Relaxed structures from a DFT study of N on C's site at the Si core of the Frank partial of vacancy type in SiC (P63mc)

They can include metastable forms and reference structures, such as a clean host or a free molecule. Learned potentials proposed many of the starting structures, and made any amorphous part.

The defect in the dipole's cell (C359NSi360, charge +1), relaxed in r2SCAN:
720
Lattice="15.9459 -19.0004 0.0069 16.0182 19.0004 0.1043 0 0 12.3107" pbc="T T T"
Si 19.473 -8.436 0.049
C 21.253 -8.998 0.052
C 14.196 -6.487 0.051
C 19.482 -6.547 0.072
Si 15.983 -5.93 0.069
Si 21.236 -5.867 0.075
C 16.032 -4.058 0.106
C 21.253 -4 0.095
C 10.71 -3.706 0.068
Si 17.796 -3.438 0.111
Si 12.55 -3.335 0.104
C 8.99 2.863 0.12
Si 21.25 3.99 0.147
C 10.691 5.604 0.116
Si 7.117 5.745 0.066
C 16.01 5.931 0.126
C 21.273 5.855 0.105
Si 12.456 6.373 0.121
Si 17.765 6.568 0.122
C 7.128 7.652 0.064
C 12.476 8.253 0.095
Si 10.661 8.681 0.086
Si 15.987 9.086 0.098
C 10.665 10.561 0.065
C 17.875 -1.563 0.151
C 12.693 -1.509 0.187
Si 10.981 -0.87 0.236
Si 16.134 -0.936 0.162
Si 21.359 -0.913 0.151
C 16.127 0.932 0.194
Si 14.39 1.549 0.209
Si 19.54 1.552 0.223
C 14.295 3.411 0.164
C 19.491 3.43 0.155
Si 10.733 3.744 0.155
Si 16.031 4.053 0.157
C 11.044 0.918 0.295
C 21.276 0.919 0.305
Si 9.223 1.023 0.399
Si 6.354 0.231 1.223
C 4.491 -0.359 1.344
C 25.257 0.462 1.345
C 7.998 -3.316 1.406
C 2.627 -2.904 1.442
Si 4.456 -2.305 1.417
Si 0.787 0.323 1.423
C 16.781 -16.755 1.468
C 18.617 -14.202 1.519
C 13.231 -14.037 1.499
Si 15.03 -13.488 1.512
Si 20.406 -13.52 1.547
C 15.04 -11.57 1.542
C 9.726 -11.096 1.516
Si 13.285 -10.821 1.536
C 7.943 -8.385 1.5
Si 11.515 -8.145 1.539
C 6.164 -5.674 1.475
Si 7.971 -5.221 1.462
Si 24.228 -1.104 1.539
C 30.89 -0.307 1.535
Si 27.184 0.531 1.478
C 6.349 2.284 1.479
Si 2.663 2.877 1.468
C 20.402 -11.59 1.574
Si 18.607 -10.997 1.561
C 18.598 -9.097 1.581
C 13.265 -8.929 1.555
C 23.926 -8.749 1.601
Si 16.83 -8.457 1.577
Si 22.118 -8.307 1.596
C 16.845 -6.567 1.604
C 22.119 -6.439 1.61
C 11.52 -6.264 1.557
Si 18.611 -5.937 1.614
Si 13.341 -5.831 1.592
Si 23.865 -5.712 1.6
C 18.647 -4.063 1.643
C 13.399 -3.982 1.639
C 23.844 -3.892 1.598
Si 20.397 -3.405 1.642
Si 9.818 -3.01 1.61
Si 25.496 -2.977 1.592
C 29.108 -2.934 1.566
C 27.363 2.521 1.562
Si 29.186 3.026 1.574
Si 8.038 3.306 1.632
Si 23.877 3.801 1.577
C 8.03 5.217 1.618
C 23.93 5.649 1.587
Si 25.753 6.005 1.6
Si 9.776 6.095 1.647
Si 20.415 6.509 1.644
C 9.801 7.98 1.628
Si 7.982 8.373 1.605
C 15.125 8.423 1.634
C 20.414 8.392 1.62
Si 23.992 8.727 1.607
Si 13.327 8.943 1.632
Si 18.658 9.081 1.626
C 13.32 10.841 1.608
C 18.639 10.975 1.605
Si 11.509 11.299 1.602
Si 22.204 11.418 1.602
Si 16.856 11.638 1.606
C 11.496 13.213 1.589
C 16.84 13.555 1.583
Si 13.214 14.09 1.581
Si 18.637 14.174 1.575
Si 14.969 16.755 1.553
Si 15.184 -3.418 1.65
C 15.279 -1.552 1.699
C 20.492 -1.543 1.684
Si 13.551 -0.916 1.725
Si 18.733 -0.937 1.694
Si 16.96 1.561 1.733
C 11.68 3.321 1.706
C 16.896 3.44 1.697
C 22.091 3.363 1.69
Si 13.409 3.988 1.698
Si 18.641 4.055 1.693
C 13.372 5.841 1.664
C 18.64 5.935 1.658
Si 15.122 6.535 1.661
C 9.95 -1.179 1.804
C 13.569 0.927 1.758
C 18.698 0.931 1.752
Si 11.829 1.505 1.809
Si 22.168 1.515 1.882
C 8.765 -0.069 2.047
C 7.281 -0.559 2.611
Si 24.478 1.276 2.831
Si 7.181 -2.508 2.9
Si 3.565 0.305 2.916
C 14.039 -16.692 3.003
Si 15.872 -16.098 3.012
C 15.912 -14.174 3.046
Si 12.381 -13.296 3.043
Si 8.847 -7.846 3.04
C 8.832 -5.948 3.018
Si 5.313 -4.945 3.007
C 5.345 -3.004 2.966
C 1.717 -0.327 2.952
C 28.057 -0.27 3.039
C 3.585 2.235 2.998
Si 5.403 2.907 3.026
Si 17.712 -13.557 3.061
C 17.717 -11.638 3.093
C 12.38 -11.382 3.07
Si 15.942 -10.969 3.087
Si 21.265 -10.887 3.121
Si 10.635 -10.566 3.06
C 15.935 -9.074 3.109
C 21.253 -8.998 3.129
C 10.598 -8.676 3.07
Si 14.179 -8.365 3.101
Si 19.473 -8.436 3.126
Si 24.798 -8.042 3.141
C 14.197 -6.487 3.128
C 19.482 -6.547 3.15
C 24.8 -6.171 3.139
Si 15.983 -5.93 3.146
Si 10.662 -5.57 3.095
Si 26.519 -5.268 3.134
C 10.71 -3.707 3.145
Si 22.991 -3.318 3.136
C 26.492 -3.338 3.128
Si 28.156 -2.333 3.1
C 23.156 -1.42 3.11
Si 29.958 0.356 3.072
C 24.696 3.095 3.094
Si 26.543 3.326 3.111
C 5.383 4.87 3.079
C 26.599 5.249 3.135
Si 7.117 5.745 3.144
Si 23.075 6.332 3.139
C 7.129 7.653 3.142
C 23.073 8.207 3.145
C 10.664 10.562 3.143
C 21.302 10.848 3.143
C 15.973 10.982 3.147
Si 14.172 11.556 3.143
Si 19.54 11.589 3.141
C 14.147 13.494 3.122
C 19.527 13.506 3.119
Si 15.926 14.191 3.117
C 15.902 16.116 3.095
Si 17.726 16.75 3.083
Si 21.236 -5.867 3.153
C 16.032 -4.058 3.183
C 21.254 -4 3.173
Si 17.796 -3.437 3.189
Si 12.55 -3.336 3.182
C 17.875 -1.562 3.229
Si 16.134 -0.936 3.24
Si 21.36 -0.914 3.229
C 8.989 2.863 3.198
C 14.295 3.41 3.241
C 19.492 3.425 3.235
Si 10.733 3.744 3.233
Si 21.249 3.991 3.225
Si 16.031 4.055 3.232
C 10.689 5.604 3.195
C 16.01 5.93 3.202
C 21.274 5.854 3.184
Si 12.455 6.373 3.198
Si 17.768 6.57 3.194
C 12.47 8.253 3.175
C 17.766 8.464 3.169
Si 10.659 8.681 3.165
Si 21.322 8.959 3.156
Si 15.989 9.082 3.169
C 12.693 -1.51 3.265
Si 10.981 -0.871 3.314
C 16.127 0.931 3.272
Si 14.39 1.549 3.287
Si 19.541 1.551 3.301
C 11.044 0.918 3.373
C 21.277 0.918 3.383
Si 9.223 1.023 3.477
Si 6.354 0.231 4.301
C 4.491 -0.359 4.422
C 25.256 0.462 4.423
C 16.781 -16.755 4.545
Si 7.971 -5.221 4.539
C 7.998 -3.316 4.484
C 2.627 -2.904 4.521
Si 4.456 -2.305 4.494
Si 0.787 0.323 4.501
Si 2.663 2.877 4.546
C 18.617 -14.202 4.597
C 13.231 -14.037 4.577
Si 15.03 -13.488 4.589
Si 20.406 -13.52 4.625
C 15.04 -11.57 4.619
C 9.726 -11.096 4.596
Si 18.607 -10.997 4.639
Si 13.285 -10.821 4.613
C 13.265 -8.929 4.632
C 7.943 -8.384 4.579
Si 11.515 -8.145 4.616
C 11.52 -6.264 4.634
C 6.164 -5.674 4.554
C 29.108 -2.934 4.643
Si 24.228 -1.104 4.617
C 30.89 -0.307 4.613
Si 27.184 0.531 4.555
C 6.349 2.284 4.556
C 27.363 2.521 4.639
Si 14.97 16.755 4.631
C 20.402 -11.59 4.651
C 18.598 -9.097 4.659
C 23.926 -8.749 4.679
Si 16.83 -8.457 4.655
Si 22.118 -8.307 4.674
C 16.845 -6.567 4.682
C 22.119 -6.439 4.688
Si 18.611 -5.937 4.692
Si 13.341 -5.831 4.669
Si 23.865 -5.712 4.678
C 18.647 -4.063 4.721
C 13.399 -3.982 4.717
C 23.844 -3.892 4.676
Si 15.184 -3.418 4.728
Si 20.397 -3.405 4.72
Si 9.818 -3.01 4.688
Si 25.497 -2.977 4.67
Si 29.186 3.026 4.651
Si 8.038 3.306 4.71
Si 23.877 3.802 4.655
C 8.03 5.217 4.696
C 23.93 5.649 4.666
C 13.372 5.841 4.741
C 18.64 5.935 4.737
Si 25.753 6.005 4.678
Si 9.776 6.095 4.725
Si 15.122 6.535 4.734
Si 20.415 6.509 4.721
C 9.801 7.98 4.707
Si 7.982 8.373 4.684
C 15.125 8.423 4.713
C 20.414 8.393 4.701
Si 23.992 8.727 4.686
Si 13.327 8.943 4.708
Si 18.658 9.081 4.702
C 13.32 10.841 4.685
C 18.639 10.975 4.685
Si 11.509 11.299 4.679
Si 22.204 11.419 4.679
Si 16.856 11.638 4.679
C 11.496 13.213 4.667
C 16.84 13.555 4.66
Si 13.214 14.09 4.657
Si 18.637 14.174 4.653
C 15.279 -1.552 4.777
C 20.492 -1.543 4.762
Si 13.551 -0.916 4.803
Si 18.733 -0.937 4.772
C 13.57 0.927 4.835
C 18.698 0.931 4.831
Si 16.96 1.561 4.81
C 11.68 3.321 4.784
C 16.896 3.44 4.774
C 22.091 3.363 4.769
Si 13.409 3.988 4.774
Si 18.64 4.055 4.769
C 9.95 -1.179 4.882
Si 11.829 1.505 4.886
Si 22.168 1.516 4.96
C 8.765 -0.069 5.125
C 7.281 -0.559 5.689
Si 24.478 1.276 5.909
C 5.344 -3.005 6.044
Si 7.18 -2.509 5.977
C 1.716 -0.327 6.03
Si 3.565 0.305 5.994
C 14.039 -16.692 6.081
Si 15.872 -16.098 6.09
C 15.912 -14.174 6.124
Si 17.712 -13.557 6.139
Si 12.381 -13.296 6.121
C 12.381 -11.382 6.148
Si 10.637 -10.566 6.137
C 10.599 -8.675 6.148
Si 8.849 -7.846 6.117
C 8.833 -5.947 6.096
Si 5.314 -4.946 6.085
C 28.057 -0.271 6.117
Si 29.958 0.356 6.149
C 3.585 2.235 6.076
Si 5.403 2.907 6.104
C 17.716 -11.638 6.17
Si 15.942 -10.97 6.164
Si 21.264 -10.887 6.199
C 15.935 -9.074 6.186
C 21.253 -8.998 6.207
Si 14.179 -8.365 6.178
Si 19.473 -8.436 6.204
Si 24.798 -8.042 6.219
C 14.197 -6.487 6.206
C 19.482 -6.547 6.228
C 24.801 -6.171 6.216
Si 15.983 -5.93 6.224
Si 21.236 -5.867 6.23
Si 10.663 -5.57 6.173
Si 26.52 -5.269 6.212
C 10.71 -3.706 6.223
Si 22.991 -3.317 6.214
C 26.493 -3.339 6.206
Si 28.156 -2.334 6.177
C 23.155 -1.419 6.188
C 24.696 3.095 6.172
Si 26.543 3.326 6.188
C 5.383 4.87 6.157
C 26.599 5.249 6.212
Si 7.117 5.745 6.222
Si 23.076 6.331 6.217
C 7.128 7.652 6.22
C 23.07 8.207 6.227
Si 10.661 8.68 6.244
Si 21.32 8.961 6.232
Si 15.987 9.086 6.241
C 10.665 10.561 6.221
C 21.302 10.847 6.223
C 15.974 10.982 6.224
Si 14.171 11.556 6.218
Si 19.54 11.585 6.217
C 14.147 13.493 6.2
C 19.526 13.501 6.2
Si 15.926 14.19 6.194
C 15.902 16.115 6.173
Si 17.726 16.751 6.161
C 16.032 -4.058 6.261
C 21.253 -4 6.25
Si 17.796 -3.438 6.266
Si 12.55 -3.335 6.26
C 17.875 -1.563 6.307
C 12.693 -1.509 6.343
Si 16.134 -0.935 6.317
Si 21.359 -0.913 6.307
C 8.99 2.863 6.275
C 14.295 3.411 6.319
C 19.491 3.431 6.315
Si 10.733 3.744 6.31
Si 21.25 3.991 6.303
Si 16.03 4.053 6.307
C 10.691 5.604 6.273
C 16.01 5.93 6.278
C 21.273 5.855 6.264
Si 12.456 6.373 6.274
Si 17.765 6.568 6.266
C 12.476 8.253 6.255
C 17.763 8.462 6.264
Si 10.981 -0.87 6.392
C 16.127 0.933 6.35
Si 14.39 1.549 6.364
Si 19.54 1.553 6.38
C 11.044 0.918 6.451
C 21.276 0.919 6.46
Si 9.223 1.023 6.555
Si 6.354 0.231 7.378
C 4.491 -0.359 7.499
C 25.256 0.461 7.5
C 16.781 -16.755 7.623
C 6.165 -5.673 7.631
Si 7.973 -5.22 7.617
C 7.998 -3.316 7.561
C 2.626 -2.904 7.598
Si 4.456 -2.305 7.572
Si 0.787 0.323 7.579
Si 27.184 0.531 7.633
C 6.349 2.284 7.634
Si 2.663 2.877 7.623
C 18.617 -14.202 7.674
C 13.231 -14.037 7.654
Si 15.031 -13.488 7.667
Si 20.405 -13.52 7.703
C 15.04 -11.57 7.697
C 20.401 -11.59 7.729
C 9.728 -11.096 7.673
Si 18.607 -10.997 7.717
Si 13.286 -10.821 7.691
C 18.598 -9.097 7.736
C 13.265 -8.929 7.71
Si 16.83 -8.457 7.732
C 7.945 -8.384 7.656
Si 11.515 -8.145 7.694
C 11.52 -6.263 7.712
Si 13.341 -5.831 7.747
Si 25.496 -2.977 7.748
C 29.109 -2.936 7.722
Si 24.228 -1.104 7.694
C 30.89 -0.308 7.691
C 27.364 2.521 7.717
Si 29.186 3.026 7.729
Si 23.879 3.801 7.732
C 23.931 5.649 7.743
C 11.498 13.212 7.745
C 16.841 13.551 7.738
Si 13.216 14.087 7.735
Si 18.638 14.176 7.731
Si 14.97 16.755 7.709
C 23.926 -8.749 7.756
Si 22.118 -8.307 7.751
C 16.845 -6.567 7.76
C 22.119 -6.439 7.766
Si 18.611 -5.937 7.77
Si 23.865 -5.712 7.756
C 18.647 -4.063 7.798
C 13.399 -3.981 7.794
C 23.844 -3.892 7.753
Si 15.184 -3.417 7.806
Si 20.397 -3.405 7.798
Si 9.818 -3.01 7.765
C 20.492 -1.542 7.839
Si 18.733 -0.937 7.85
Si 8.038 3.306 7.788
C 22.092 3.362 7.846
Si 18.64 4.055 7.85
C 8.03 5.217 7.774
C 13.374 5.842 7.82
C 18.637 5.953 7.82
Si 25.755 6.005 7.756
Si 9.776 6.095 7.803
Si 15.122 6.532 7.808
Si 20.422 6.507 7.801
C 9.8 7.98 7.784
Si 7.982 8.372 7.761
C 15.143 8.421 7.796
C 20.402 8.392 7.791
Si 23.996 8.728 7.763
Si 13.329 8.942 7.79
Si 18.667 9.084 7.76
C 13.323 10.839 7.763
C 18.634 10.96 7.774
Si 11.509 11.298 7.757
Si 22.208 11.421 7.756
Si 16.854 11.637 7.754
C 15.279 -1.552 7.854
Si 13.552 -0.915 7.881
C 13.57 0.929 7.914
C 18.697 0.931 7.908
Si 16.96 1.561 7.888
C 11.681 3.322 7.862
C 16.896 3.444 7.852
Si 13.41 3.988 7.852
C 9.951 -1.179 7.96
Si 11.829 1.506 7.964
Si 22.169 1.515 8.038
C 8.765 -0.069 8.202
C 7.281 -0.559 8.766
Si 24.479 1.275 8.987
C 5.345 -3.004 9.122
Si 7.181 -2.508 9.055
C 1.716 -0.327 9.108
Si 3.565 0.305 9.071
C 14.039 -16.693 9.159
Si 15.872 -16.098 9.168
C 15.912 -14.174 9.201
Si 17.712 -13.557 9.217
Si 12.382 -13.296 9.198
C 17.716 -11.638 9.248
C 12.382 -11.383 9.225
Si 15.942 -10.97 9.242
Si 10.638 -10.566 9.215
C 10.6 -8.675 9.226
Si 8.85 -7.845 9.195
C 8.833 -5.947 9.174
Si 5.315 -4.944 9.162
C 28.057 -0.271 9.194
Si 29.958 0.356 9.227
C 3.585 2.235 9.154
Si 5.403 2.907 9.181
C 24.697 3.095 9.25
C 5.383 4.87 9.235
Si 17.726 16.751 9.239
Si 21.264 -10.887 9.277
C 15.935 -9.074 9.264
C 21.253 -8.998 9.285
Si 14.179 -8.365 9.256
Si 19.473 -8.436 9.282
Si 24.798 -8.042 9.296
C 14.197 -6.487 9.284
C 19.482 -6.547 9.305
C 24.801 -6.171 9.294
Si 15.983 -5.93 9.302
Si 21.236 -5.867 9.308
Si 10.663 -5.569 9.25
Si 26.52 -5.269 9.29
C 16.032 -4.058 9.339
C 21.253 -3.999 9.328
C 10.71 -3.706 9.301
Si 17.796 -3.438 9.344
Si 12.551 -3.335 9.337
Si 22.991 -3.317 9.291
C 26.493 -3.339 9.283
Si 28.156 -2.334 9.255
C 23.155 -1.42 9.266
Si 26.544 3.326 9.266
C 26.6 5.249 9.29
C 10.691 5.604 9.35
Si 7.117 5.745 9.299
C 21.276 5.853 9.34
Si 23.079 6.331 9.294
C 7.128 7.652 9.298
C 23.074 8.207 9.301
C 12.473 8.252 9.33
N 17.768 8.46 9.327
Si 10.659 8.68 9.32
Si 21.33 8.965 9.312
Si 15.969 9.084 9.325
C 10.665 10.561 9.298
C 21.305 10.849 9.298
C 15.989 10.965 9.303
Si 14.171 11.549 9.298
Si 19.546 11.591 9.297
C 14.152 13.487 9.278
C 19.528 13.503 9.274
Si 15.928 14.189 9.273
C 15.902 16.114 9.25
C 17.875 -1.562 9.384
C 12.693 -1.509 9.421
Si 16.134 -0.935 9.395
Si 21.359 -0.914 9.384
C 16.127 0.933 9.428
Si 14.391 1.551 9.442
C 8.99 2.864 9.353
C 14.298 3.417 9.397
C 19.493 3.428 9.391
Si 10.733 3.744 9.388
Si 21.252 3.989 9.38
Si 16.035 4.055 9.388
C 16.017 5.95 9.357
Si 12.456 6.373 9.353
Si 17.77 6.545 9.35
Si 10.981 -0.87 9.469
C 11.044 0.919 9.528
C 21.277 0.918 9.538
Si 19.541 1.551 9.456
Si 9.223 1.023 9.632
Si 6.354 0.231 10.456
C 7.998 -3.316 10.639
Si 4.456 -2.305 10.65
C 4.491 -0.359 10.577
C 25.256 0.461 10.578
C 16.781 -16.755 10.701
C 13.231 -14.037 10.732
Si 15.031 -13.488 10.745
C 7.945 -8.384 10.734
C 6.166 -5.673 10.708
Si 7.973 -5.22 10.695
C 2.626 -2.904 10.675
Si 0.787 0.323 10.656
Si 27.184 0.531 10.711
C 6.349 2.284 10.712
Si 2.663 2.877 10.701
C 18.617 -14.202 10.752
Si 20.405 -13.52 10.78
C 15.04 -11.57 10.775
C 20.401 -11.59 10.807
C 9.728 -11.096 10.75
Si 18.607 -10.997 10.794
Si 13.286 -10.821 10.769
C 18.598 -9.097 10.814
C 13.265 -8.929 10.787
C 23.926 -8.749 10.834
Si 16.83 -8.457 10.81
Si 22.118 -8.307 10.829
Si 11.515 -8.145 10.771
C 16.845 -6.567 10.837
C 22.119 -6.439 10.844
C 11.52 -6.263 10.79
Si 18.611 -5.937 10.847
Si 13.341 -5.831 10.825
Si 23.865 -5.712 10.834
C 23.844 -3.892 10.831
Si 9.818 -3.01 10.843
Si 25.496 -2.978 10.825
C 29.109 -2.936 10.798
Si 24.228 -1.104 10.772
C 30.89 -0.308 10.768
C 27.363 2.521 10.795
Si 29.186 3.026 10.807
Si 23.879 3.801 10.81
C 23.931 5.649 10.821
Si 25.755 6.005 10.834
Si 7.982 8.373 10.839
C 20.402 8.391 10.841
Si 23.996 8.728 10.841
C 13.323 10.839 10.841
C 18.634 10.96 10.827
Si 11.509 11.298 10.835
Si 22.207 11.421 10.835
Si 16.854 11.637 10.842
C 11.498 13.212 10.822
C 16.841 13.551 10.815
Si 13.216 14.087 10.814
Si 18.638 14.175 10.808
Si 14.97 16.755 10.786
C 18.647 -4.063 10.876
C 13.399 -3.981 10.872
Si 15.184 -3.418 10.883
Si 20.397 -3.405 10.875
C 15.279 -1.552 10.932
C 20.492 -1.542 10.917
Si 18.733 -0.937 10.928
Si 8.038 3.306 10.865
C 11.681 3.322 10.939
C 16.897 3.444 10.93
C 22.092 3.362 10.924
Si 13.41 3.988 10.932
Si 18.641 4.055 10.923
C 8.03 5.217 10.851
C 13.374 5.842 10.896
C 18.637 5.952 10.886
Si 9.776 6.095 10.88
Si 15.122 6.532 10.899
Si 20.422 6.506 10.875
C 9.8 7.98 10.861
C 15.143 8.421 10.862
Si 13.329 8.943 10.862
Si 18.666 9.083 10.877
C 9.951 -1.179 11.037
Si 13.552 -0.915 10.958
C 13.57 0.929 10.99
C 18.697 0.931 10.985
Si 11.829 1.506 11.042
Si 16.96 1.561 10.966
Si 22.169 1.515 11.116
C 8.764 -0.069 11.28
C 7.281 -0.559 11.844
Si 7.18 -2.509 12.133
Si 3.565 0.305 12.149
Si 24.478 1.275 12.065
C 14.039 -16.693 12.236
Si 15.872 -16.098 12.245
Si 5.313 -4.946 12.239
C 5.344 -3.005 12.199
C 1.716 -0.327 12.185
C 3.585 2.235 12.231
C 15.912 -14.174 12.279
Si 17.712 -13.557 12.294
Si 12.381 -13.296 12.276
C 17.716 -11.638 12.326
C 12.381 -11.383 12.303
Si 15.942 -10.97 12.32
Si 10.637 -10.566 12.293
C 15.935 -9.074 12.342
C 10.599 -8.675 12.303
Si 14.179 -8.365 12.334
Si 8.849 -7.846 12.273
C 8.833 -5.947 12.251
Si 10.663 -5.57 12.328
Si 28.156 -2.334 12.332
C 23.155 -1.42 12.343
C 28.057 -0.271 12.272
Si 29.958 0.356 12.305
Si 5.403 2.907 12.259
C 24.696 3.095 12.328
Si 26.543 3.326 12.344
C 5.383 4.87 12.312
C 19.526 13.5 12.348
C 15.902 16.115 12.328
Si 17.726 16.751 12.316
Si 21.264 -10.887 12.354
Si 24.798 -8.042 12.374
C 24.801 -6.171 12.371
Si 26.52 -5.269 12.367
Si 22.991 -3.317 12.369
C 26.493 -3.339 12.361
C 26.599 5.249 12.368
Si 23.076 6.331 12.371
C 23.069 8.207 12.374
C 17.764 8.463 12.385
Si 21.319 8.96 12.39
C 21.302 10.847 12.374
C 15.974 10.982 12.381
Si 14.171 11.556 12.378
Si 19.54 11.584 12.375
C 14.147 13.493 12.356
Si 15.926 14.19 12.352
